{"formula": "orthorhombic Y3Sn7", "sg": "Cmmm", "xc": "r²SCAN", "interband imaginary permittivity ε″ at 3 eV": 16, "interband imaginary permittivity ε″ at 5 eV": 7.4}
{"formula": "tetragonal ordered ScMg0.5Zn0.5", "sg": "P4/mmm", "xc": "r²SCAN", "interband imaginary permittivity ε″ at 3 eV": 7.4, "interband imaginary permittivity ε″ at 5 eV": 8.4}